{"formula": "Ruddlesden–Popper Ba3O7Sn2", "case": "gap: own", "xc": "MPB, on r2SCAN", "shortest wavelength with anomalous dispersion in a waveguide [nm]": 762}